Within PET-OMAD-S+D3(BJ) (machine-learned potential), C₂₀H₈N₂S₄ in P2₁, #4 (remark: without LO-TO splitting) is found to have a highest Γ-point phonon frequency of 3142 1/cm.
Sc₄PdPt₃ in R-3m, #166 was studied in MACE-MPA-0 (machine-learned potential) (remark: without LO-TO splitting), where its highest Γ-point phonon frequency equals 217 1/cm.
Pt₂VTeSe₅ in Cm, #8 was studied in MACE-MPA-0 (machine-learned potential) (remark: without LO-TO splitting), where its highest Γ-point phonon frequency equals 194 1/cm.
Within r2SCAN meta-GGA, B₄P₃As in R3m, #160 (remark: without LO-TO splitting) is found to have a highest Γ-point phonon frequency of 807 1/cm.
ScPt₂Ga in P4/mmm, #123 was studied in DFT (PBEsol) (remark: without LO-TO splitting), where its highest Γ-point phonon frequency equals 303 1/cm.
YNi7Al4 in Pm was studied in MACE-MPA-0 (machine-learned potential) (remark: without LO-TO splitting), where its highest Γ-point phonon frequency equals 357 1/cm.
Within MACE-MPA-0 (machine-learned potential), TlRbLi₂Te₂ in P4mm, #99 (remark: without LO-TO splitting) is found to have a highest Γ-point phonon frequency of 320 1/cm.
Within PET-OMAD-S (machine-learned potential), Ag₂Cu₄Pt in Imm2, #44 (remark: without LO-TO splitting) is found to have a highest Γ-point phonon frequency of 217 1/cm.
Ta₃Nb₂CN₄ in P3m1, #156 was studied in PET-OMat-S (machine-learned potential) (remark: without LO-TO splitting), where its highest Γ-point phonon frequency equals 667 1/cm.
In6AlAs5Sb2 in R3m was studied in PET-OMAD-S (machine-learned potential) (remark: without LO-TO splitting), where its highest Γ-point phonon frequency equals 314 1/cm.
Within MACE-MPA-0 (machine-learned potential), YCoRuGe₂ in I-4m2, #119 (remark: without LO-TO splitting) is found to have a highest Γ-point phonon frequency of 274 1/cm.
Within DFT-LDA, a nanosheet of CrSe₂ (remark: not the ground state; without LO-TO splitting) is found to have a highest Γ-point phonon frequency of 282 1/cm.
LiTiIrSn in F-43m, #216 was studied in PET-OMat-S (machine-learned potential) (remark: without LO-TO splitting), where its highest Γ-point phonon frequency equals 386 1/cm.
MgLiP in P4/nmm was studied in HSE12 (remark: without LO-TO splitting), where its highest Γ-point phonon frequency equals 465 1/cm.
Sc2O2Se in Immm was studied in MACE-MPA-0 (machine-learned potential) (remark: without LO-TO splitting), where its highest Γ-point phonon frequency equals 474 1/cm.
Within PET-OMat-S (machine-learned potential), NiCuAl₂ in Cmme, #67 (remark: without LO-TO splitting) is found to have a highest Γ-point phonon frequency of 444 1/cm.
Within DFT (PBEsol), Ru₃Ge in P6₃/mmc, #194 (remark: without LO-TO splitting) is found to have a highest Γ-point phonon frequency of 259 1/cm.
ordered Hg₀.₅Mg₀.₅Se₀.₅Te₀.₅ in R3m, #160 was studied in PET-OMat-S (machine-learned potential) (remark: without LO-TO splitting), where its highest Γ-point phonon frequency equals 274 1/cm.
Na₂LaYS₄ in I-4m2, #119 was studied in DFT (PBEsol) (remark: without LO-TO splitting), where its highest Γ-point phonon frequency equals 258 1/cm.
Within MACE-MPA-0 (machine-learned potential), ordered Cd₀.₅Hg₀.₅SnS₂ in I-42m, #121 (remark: without LO-TO splitting) is found to have a highest Γ-point phonon frequency of 229 1/cm.
Within MACE-MPA-0 (machine-learned potential), Ge₇Si₆C₃ in R3m, #160 (remark: without LO-TO splitting) is found to have a highest Γ-point phonon frequency of 592 1/cm.
Within HSE06 hybrid DFT, TaMoC₂ in P-6m2, #187 (remark: without LO-TO splitting) is found to have a highest Γ-point phonon frequency of 745 1/cm.
Ir3Cu7 in Cm was studied in SevenNet-l3i5 (machine-learned potential) (remark: without LO-TO splitting), where its highest Γ-point phonon frequency equals 233 1/cm.
Within PET-OMat-S (machine-learned potential), HfIrSn in Pnma (remark: without LO-TO splitting) is found to have a highest Γ-point phonon frequency of 198 1/cm.